DFT results

Formula, Symmetry, System, Functional, Remark, Result, expt.
Ba4F24GaK3Li4Zn4, "R3m, No. 160", -, r²SCAN, -, net magnetic moment 0.00 μB/atom, -
Cr3Fe2O12, "R-3, No. 148", -, r²SCAN+U+rVV10, -, shear modulus 22 GPa; Young's modulus 53 GPa, -
As2FeMo, "Pnma, No. 62", -, r²SCAN, -, net magnetic moment 0.00 μB/atom, -
Be4CdTe5, "C2, No. 5", -, a fit to the RPA's screening (on r²SCAN's bands), -, inverse range of the screening 1.20 Å⁻¹, -
Mg3O16Pt4Zn5 (102), "P2, No. 3", -, r²SCAN, may be polar, surface energy 1.82 J/m2, -
Mg15ZnS16, I-43m, -, "r²SCAN, averaged at 300 K, over all directions", -, mean hole mass 1.67 mₑ, -
GeNi8Si7 (011), "P-1, No. 2", nonmagnetic calculation, r²SCAN, -, surface energy 1.85 J/m2, -
In3Ir, "Pnma, No. 62", -, r²SCAN, -, volume 20.9 Å³/atom, -
Tl4Ru6O19, R3, -, r²SCAN, -, bulk modulus 70 GPa, -
Re2SSe3, "P-1, No. 2", -, r²SCAN+rVV10, -, net magnetic moment 0.00 μB/atom, -
ZrTa2Tl, P4/nmm, -, r²SCAN, -, density 12.70 g/cm³; energy above competing phases 141 meV/atom; cohesive energy 5.87 eV/atom; states at Fermi level 0.97 per eV per atom, -
distorted-rutile NbO2, "I4_1/a, No. 88", -, DD-r²SCANH with spin-orbit coupling, -, excess of the least direct gap over the band gap by DD-r2SCANH 0.11 eV, -
kagome Bi5CsTi3, -, -, r²SCAN+rVV10, -, volume 30.2 Å³/atom, -
Sc3Ti3C4, C2/m, -, r²SCAN, -, computed band gap 0.00 eV, -
Cl4Sn, "P2_1/c, No. 14", -, r²SCAN+rVV10, -, net magnetic moment 0.00 μB/atom, -
Ge13Li3Mg22Zr, "R3, No. 146", -, r²SCAN, -, volume 21.4 Å³/atom, -
Nd2O7Si2, "P4_12_12, No. 92", -, HSE, 4f levels left out, computed band gap 6.23 eV, -
LaO24Sb2W4Y5, "P2, No. 3", -, r²SCAN, -, density 6.92 g/cm³; cohesive energy 6.51 eV/atom, -
NdB3N4, P-62c, (10-12) surface, r²SCAN, -, surface energy 1.61 J/m2, -
Lu15O48PbTcW7, "P1, No. 1", -, r²SCANh, -, computed band gap 1.40 eV, -
Al2CS, Pna21, B on C's site, "the study of a defect (r²SCAN+rVV10, against HSE06's band edges)", -, "defect's formation energy in mid-gap, under the growth that favours it 1.76 eV", -
Ga2S3, "Imm2, No. 44", -, HSE, -, formation energy -0.78 eV/atom, "Ga2S3 (Cc): formation enthalpy = -516.3 kJ/mol, or -1.07 eV/atom (298 K)"
HgInLiS2Se2Zn, "P1, No. 1", -, r²SCAN+rVV10, -, bulk modulus 51 GPa, -
Cu2GaPd5 (031), "Pbam, No. 55", -, r²SCAN, -, surface energy 1.61 J/m2, -